Computed values

Compound	Space group	Case	Method	E_surf [J m-2]
TcFe6Si	Cmmm	(110) surface	r2SCAN	2.33